Computed values

Crystal; Space group; Case; Theory; Result
Pd3CoPtNi5; Pm; +1.5% biaxial strain in the (001) plane; DFT (PBEsol); "DOS within ~0.2 eV of EF 1.453 states/eV per atom; spin polarization near the Fermi level -67.40 %; maximum local spin moment 1.897 μB; energy difference ΔE with respect to the unstrained lattice 5.723 meV per atom; mean biaxial stress (tension positive) 4.821 GPa"
CuCo; P3m1, no. 156; -; DFT-LDA; "DOS within ~0.2 eV of EF 0.699 states/eV per atom; average electron speed at the Fermi level 3.791 10⁵ m/s; spin polarization near the Fermi level -50.32 %; maximum local spin moment 1.542 μB; MAE (positive for easy axis) 0.084 meV per atom; Ku 1.234 MJ/m³"